Calculated properties

Compound; Symmetry; System; Functional; Remark; Result
lanthanum ruthenium titanium oxide (La2RuTiO6); No. 225; P = 5 GPa; PBEsol; -; calculated electronic band gap 0.15 eV
intermetallic AuHg3; No. 221; -; PBEsol; -; "crystallographic density Dx 16.06 g/cm³; mean nearest-neighbour distance 3.080 Å; cell parameter a 4.355 Å; mean distance d_avg of the 12 nearest atoms from the Hg site 3.080 Å"
tin magnesium oxide (SnMgO2); No. 6; P = 16 GPa; HSE06+D3(BJ); -; calculated direct band gap 1.427 eV
SiIn; I-4m2; -; PBEsol; -; volume per atom 20.6 Å3/atom
calcium zirconium titanium oxide (Ca2ZrTiO6); No. 225; -; rigid-ion Morse (force field); -; volume per atom 12.6 Å3/atom
intermetallic MgPb3; No. 221; -; PBEsol; -; bulk modulus 46 GPa
TiNbO4; I-4m2; -; PBEsol; -; "cell parameter a 3.903 Å; c-axis lattice parameter 9.555 Å; crystallographic density Dx 4.672 g/cm³; mean nearest-neighbour distance 1.988 Å"
indium gallium aluminum nitride (In2GaAl3N6); No. 8; (001)-plane biaxial strain: -1.5%; HSE06@PBE; -; calculated direct band gap 2.589 eV
ScGa2AlO6; R3; -; PBEsol; -; mh* (harmonic average over directions) 2.048 m_0
B2NP; No. 160; -; LDA; -; calculated electronic band gap 0.27 eV
Sn2GeSi3N8; No. 5; (001)-plane biaxial strain: +1.6%; PBE; -; volume per atom 12.0 Å3/atom
potassium scandium hafnium oxide (KScHf2O6); No. 25; -; HSE06; -; calculated direct band gap 5.635 eV
zirconium niobium nitride (Zr2NbN3); No. 164; -; PBEsol; -; formation enthalpy -1.71 eV atom⁻¹
La3Ag3Si2Ge; No. 174; (0001)-plane biaxial strain: -1%; r2SCAN; doubtful; density of states N(E) averaged over approximately EF ± 0.2 eV 0.133 states/eV per atom
Si5Ge3; No. 215; -; PET-MAD-S 1.6 (machine-learned potential); -; volume per atom 21.1 Å3/atom
scandium indium nitride (ScInN2); No. 166; (0001)-plane biaxial strain: -0.75%; AM05; -; frequency of the lowest Γ-point optical mode (negative values denote imaginary frequencies) 140.0 cm⁻¹
intermetallic CoCu; No. 65; P = 20 GPa; MEAM (force field); doubtful: it relaxed to a cell whose proportions differ from the given one's by over 8%; volume per atom 10.8 Å3/atom
Cu3SbTe4; No. 160; P = 1.5 GPa; PET-MAD-S 1.6 (machine-learned potential); -; volume per atom 27.3 Å3/atom
Ti4VCN4; No. 160; -; revPBE; -; density of states N(E) averaged over approximately EF ± 0.2 eV 0.476 states/eV per atom
cadmium mercury selenide (Cd4HgSe5); No. 119; (100)-plane biaxial strain: +1%; CHGNet 0.3.0 (machine-learned potential); -; "strain energy 0.699 meV per atom; avg. in-plane stress (+ = tension) 0.347 GPa"
titanium tin oxide (TiSn3O8); No. 71; ε_[100] = -1.5%, uniaxial; rigid-ion Morse (force field); without LO-TO splitting; highest-frequency Γ mode without LO–TO splitting 882 cm⁻¹
intermetallic TiTaRu2; No. 10; -; PET-OMat-S (machine-learned potential); -; "Hill shear modulus 45.85 GPa; Hill-averaged Young's modulus 128.0 GPa; isotropic Poisson ratio (VRH) 0.396; longitudinal sound velocity vl (polycrystalline) 4.857 km/s; aggregate shear-wave velocity VS 2.017 km/s; Debye characteristic temperature from elastic data 270.3 K"
In2AlAs3; I-4m2; -; PET-OMat-S (machine-learned potential); -; "Hill shear modulus 29.09 GPa; Hill-averaged Young's modulus 73.94 GPa; elastic stiffness constant C11 99.18 GPa; elastic stiffness constant C12 22.98 GPa; elastic stiffness constant C13 40.67 GPa; elastic stiffness constant C33 77.31 GPa"
CuAu-ordered AlGaAs2; P-4m2; -; PBE; -; "Hill shear modulus 40.29 GPa; Hill-averaged Young's modulus 99.90 GPa"